inverse spinel Mg2SnO4 [Imma]; HSE06; atomic volume: 12 Å³ per atom
Hf3N [R-3m], (0001) facet; r²SCAN; surface energy: 2.1 J/m^2
Pr8CoV3O16(AsO4)4 [Cm]; r²SCAN; heat of formation: -2.7 eV atom⁻¹
BiCdO2I [P4mm]; r2SCAN+D4; crystallographic density D_x: 6.97 g/cm3; energy above the convex hull of competing phases: 35 meV atom⁻¹
Li2ScHfN3 [P21/c]; r²SCAN; bulk modulus B_0: 158 GPa
Cs2HfI4Cl2 [I4/mmm]; r2SCAN+rVV10; crystallographic density D_x: 4.77 g/cm3; energy above the convex hull of competing phases: 15 meV atom⁻¹; E_coh: 3.62 eV atom⁻¹
K2PbSnIBrCl4 [P-1], S on Cl's site; the study of a defect (r2SCAN+rVV10, against HSE06's band edges, with one trapped carrier's self-interaction removed); defect formation energy at mid-gap under the most favorable growth conditions: 0.39 eV
TiO(SO4) [P4/n], (111) facet; r2SCAN+U; surface energy: 0.6 J/m^2
ScZrN2 [P4/mmm], (001) facet; r²SCAN; surface energy: 1.6 J/m^2
SrCuZnGaS4 [P31]; HSEsol; heat of formation: -1.2 eV atom⁻¹
TiSb2 [I4/mcm], (101) surface; r²SCAN; workfunction: 4.3 eV
NaNb4C3As2 [R-3m], interstitial He; r²SCAN; binding energy for single-He insertion: -1.08 eV; change in cell volume induced by one extra helium atom: 5.5 Å3; change in total magnetization of the cell upon insertion of one He atom: 0.00 Bohr magnetons
Na6Zn3As4O16 [I-43d]; a learned potential, on a structure that the potential relaxed and DFT didn't; equilibrium volume V_0 from ML force field relaxation only (no DFT relaxation): 15.02 Å³ per atom; MLIP formation energy (MLIP-relaxed structure, no DFT relaxation): -1.875 eV atom⁻¹; energy relative to competing phases from a machine-learning potential, on a geometry optimized with the potential but not with DFT: 11 meV atom⁻¹
Ta2Os5GeB2 [P4/mbm]; r²SCAN; shear modulus: 169 GPa; Young's modulus (Y): 433 GPa
CaZr(PO4)2 [Pnma]; r²SCAN; net spin moment: 0.0 μB per atom
CaPbMgTe3 [P3m1]; r²SCAN; crystallographic density D_x: 5.80 g/cm3; energy above the convex hull of competing phases: 51 meV atom⁻¹; E_coh: 3.35 eV atom⁻¹